Calculated properties

| crystal | symmetry | system | method | result |
|---|---|---|---|---|
| Cr4CoNiB4 | Pmmm | - | DFT (PBEsol) | density of states within about 0.2 eV of the Fermi energy 0.665 states/eV per atom |
| Ga$_2$S$_3$ | I4$_1$md | ε_[001] = -2%, uniaxial | r2SCAN meta-GGA | hole eff. mass (directional harmonic avg.) 0.680 m₀; strain energy E$_s$ 1.925 meV/atom; uniaxial tensile stress (negative in compression) -1.110 GPa |
| Cs$_3$H$_2$F | Cmmm | - | SOGGA11 | average volume per atom 43.7 Å3/atom |
| Pb$_2$CuWO$_6$ | C2/m | - | OFR2 | largest on-site spin moment 0.633 μ_B |
| Ga4Se3S | Cm | +0.75% shear strain between [010] and [100] | SCAN | calculated minimum vertical band gap 1.516 eV |
| LiNbO$_2$ | P6$_3$/mmc | ε_[1$\bar{1}$00] = +3%, uniaxial | B3PW91 | calculated energy band gap 2.55 eV |
| TiNiAgAl | F$\bar{4}$3m | - | r2SCAN+rVV10 | average volume per atom 14.2 Å3/atom |
| Zr$_2$Ta$_5$ | I4/mmm | lattice fixed to that of Ti$_2$Ta$_5$ | r2SCAN meta-GGA | average distance from each atom to its closest neighbor 2.818 Å; mean distance d$_{avg}$ of the 14 nearest atoms from the Zr site 3.110 Å |
| YSc$_2$GaN$_4$ | P1 | ordered Cm structure with 54% unlike-atom pairs | r2SCAN meta-GGA | average volume per atom 11.9 Å3/atom |
| ordered HfTe$_{0.25}$Se$_{0.75}$ | C2 | biaxially strained by -0.8% in the (010) plane | HSE06 hybrid DFT | calculated energy band gap 0.00 eV |
| Ru2Co5Ni3 | P3m1 | - | BEEF-vdW | net magnetization 0.91 μB/atom |
| Li$_3$AcSb$_2$ | P$\bar{3}$m1 | - | HSE06 hybrid DFT | average volume per atom 24.3 Å3/atom |